Zr₄PtCu in No. 65; DFT (PBEsol); softest optical mode frequency at q = 0 (negative if unstable): 48.48 cm^-1
AlB2-type CaSi₂ in No. 191, at a pressure of 5 GPa; DFT (PBEsol); softest optical mode frequency at q = 0 (negative if unstable): 71.28 cm^-1
LiAlI₄ in No. 82; DFT (PBEsol); softest optical mode frequency at q = 0 (negative if unstable): 28.42 cm^-1; average electronic part of the relative permittivity: 3.614; long-wavelength refractive index n_∞ averaged over polarisation directions: 1.901; linear birefringence (e-ray index minus o-ray index): 0.032
MgTiFe₄ in No. 216; r2SCAN meta-GGA (remark: doubtful); softest optical mode frequency at q = 0 (negative if unstable): 92.67 cm^-1
La₂Mn₂O₃Se₂ in No. 139; HSE06 hybrid DFT; softest optical mode frequency at q = 0 (negative if unstable): 56.14 cm^-1
Zr₆GaGe in No. 187; DFT (PBEsol); softest optical mode frequency at q = 0 (negative if unstable): 61.10 cm^-1
3R-LaCuO₂, +3% axial strain in the [112̄0] direction; DFT-LDA; softest optical mode frequency at q = 0 (negative if unstable): 115.4 cm^-1
CdZn₄Se₅ in No. 160, -2.25% isotropic strain within the (0001) plane; PET-MAD-S 1.6 (machine-learned potential); softest optical mode frequency at q = 0 (negative if unstable): 30.29 cm^-1
Mg3ZnS3Te in R3m; DFT (PBEsol); softest optical mode frequency at q = 0 (negative if unstable): 74.88 cm^-1; average electronic part of the relative permittivity: 5.117; long-wavelength refractive index n_∞ averaged over polarisation directions: 2.262
Cd₂GeSiAs₄ in No. 82, at a pressure of 3 GPa; DFT (PBEsol); softest optical mode frequency at q = 0 (negative if unstable): 35.57 cm^-1
Co₂AlGe₂ in No. 164, +2% isotropic strain within the (0001) plane; r2SCAN meta-GGA; softest optical mode frequency at q = 0 (negative if unstable): 133.0 cm^-1
ω-Ti, +2.4% axial strain in the [11̄00] direction; GFN1-xTB (tight binding); softest optical mode frequency at q = 0 (negative if unstable): -44.58 cm^-1
L12 Ni₃Pd in No. 221; HSE06 hybrid DFT; softest optical mode frequency at q = 0 (negative if unstable): 152.3 cm^-1
Ag₂PbSe₂Te in No. 36; DFT (PBEsol); softest optical mode frequency at q = 0 (negative if unstable): 15.14 cm^-1
MgCd₄S₅ in No. 160, (112̄0) biaxial strain, ε_∥ = -3.6%, ε_⊥ = 0; PET-MAD-S 1.6 (machine-learned potential); softest optical mode frequency at q = 0 (negative if unstable): 22.55 cm^-1
Ti₂FeIr₂CuGa₂ in No. 115; DFT (PBEsol); softest optical mode frequency at q = 0 (negative if unstable): 87.31 cm^-1
Cr₆AlGe in No. 200, same cell size and shape as Mo₆AlGe; DFT (PBEsol); softest optical mode frequency at q = 0 (negative if unstable): -106.9 cm^-1
Sc₃GaN₄ in No. 65, -1% isotropic strain within the (010) plane; DFT (PBEsol); softest optical mode frequency at q = 0 (negative if unstable): 79.32 cm^-1
Hf4SiC2P in P-6m2; DFT (PBEsol); softest optical mode frequency at q = 0 (negative if unstable): 75.53 cm^-1; phonon-limited in-plane resistivity ρ_ab at 300 K: 23.70 uOhm cm; phonon-limited resistivity along the c axis at 300 K: 68.40 uOhm cm; λ_ep: 0.352; mean free path l_e of conduction electrons at 300 K: 6.725 nm
Be₄MgSe₄Te in No. 44; r2SCAN meta-GGA; softest optical mode frequency at q = 0 (negative if unstable): 54.85 cm^-1
Au₄InSn₃ in No. 25, same cell size and shape as Au₄AgSn₃; PET-MAD-S 1.6 (machine-learned potential); softest optical mode frequency at q = 0 (negative if unstable): 32.67 cm^-1
TiCoSi in No. 189, -1.2% axial strain in the [112̄0] direction; PET-MAD-S 1.6 (machine-learned potential); softest optical mode frequency at q = 0 (negative if unstable): 84.56 cm^-1
Ag₅Sn in No. 189, -2% isotropic strain within the (0001) plane; HSE06 hybrid DFT; softest optical mode frequency at q = 0 (negative if unstable): 59.91 cm^-1
antiferroelectric KCN, +4.5% shear deformation between [001] and [100]; r2SCAN meta-GGA; softest optical mode frequency at q = 0 (negative if unstable): 55.96 cm^-1; average electronic part of the relative permittivity: 2.026; long-wavelength refractive index n_∞ averaged over polarisation directions: 1.423; vs expt.: unstrained KCN (cubic, Fm-3m): refractive index 1.41 (at 589 nm)
In2Ga2PSb3 in P3m1; r2SCAN meta-GGA; softest optical mode frequency at q = 0 (negative if unstable): 31.86 cm^-1
W₂ZnSe₄ in No. 227; PET-MAD-S 1.6 (machine-learned potential); softest optical mode frequency at q = 0 (negative if unstable): -252.7 cm^-1
La2RuP in Amm2; PET-OMAD-S (machine-learned potential) (remark: doubtful: it relaxed to a cell whose proportions differ from the given one's by over 8%); softest optical mode frequency at q = 0 (negative if unstable): 51.63 cm^-1
scheelite ScVO₄, (001) biaxial strain, ε_∥ = +1.5%, ε_⊥ = 0; r2SCAN+D3(BJ); softest optical mode frequency at q = 0 (negative if unstable): 182.0 cm^-1; average electronic part of the relative permittivity: 5.515; long-wavelength refractive index n_∞ averaged over polarisation directions: 2.349; linear birefringence (e-ray index minus o-ray index): -0.163
BaSrCaFeSe₆ in No. 216; DFT (PBEsol); softest optical mode frequency at q = 0 (negative if unstable): -39.75 cm^-1
ZrCu₂Ga in No. 225, -0.75% axial strain in the [111] direction; HSE06 hybrid DFT; softest optical mode frequency at q = 0 (negative if unstable): 142.2 cm^-1
ScMo5 in C2/m, +1.5% biaxial strain in the (001) plane, other dimensions held; r2SCAN meta-GGA; softest optical mode frequency at q = 0 (negative if unstable): 133.4 cm^-1
In₅As₃SO₂ in No. 25, -0.8% axial strain in the [100] direction; PET-OMat-S (machine-learned potential); softest optical mode frequency at q = 0 (negative if unstable): 19.58 cm^-1